HISS predicts that a complex of Ge replacing Si and a C vacancy in 4H-SiC (hk pair with h on the Si sublattice and k on the C sublattice, net magnetic moment 1 μB when the charge is -1 and 0 μB when it is -2) (remark: such values missed their lab check) has a FWHM at 0 K of the luminescence from hole capture by a centre of charge -2 of 0.36 eV. DFT-r2SCAN predicts that a complex of Ge replacing Si and interstitial H in beta-Si<sub>3</sub>N<sub>4</sub> (total magnetic moment 1 μB for q = 0 and 0 μB for q = -1) (remark: it has rearranged away from the named sites; one charge is never the lowest (negative U); such values missed their lab check) has a photoluminescence linewidth at 0 K for recombination of a conduction-band electron with the defect in charge state 0 of 0.58 eV and a FWHM at 0 K of the luminescence from hole capture by a centre of charge -1 of 0.51 eV. HISS predicts that Pt on C's site in C in Fd-3m (net spin 0 μB at charge 0 and 1 μB at charge -1, in a metastable form at charge -1) (remark: the spin is unsure; such values missed their lab check) has a photoluminescence linewidth at 0 K for recombination of a conduction-band electron with the defect in charge state 0 of 0.18 eV and a FWHM at 0 K of the luminescence from hole capture by a centre of charge -1 of 0.20 eV. HISS predicts that an In interstitial in zinc-blende InP (total magnetic moment 1 μB for q = +2 and 0 μB for q = +1) (remark: such values missed their lab check) has a photoluminescence linewidth at 0 K for recombination of a conduction-band electron with the defect in charge state +2 of 0.16 eV and a FWHM at 0 K of the luminescence from hole capture by a centre of charge +1 of 0.19 eV.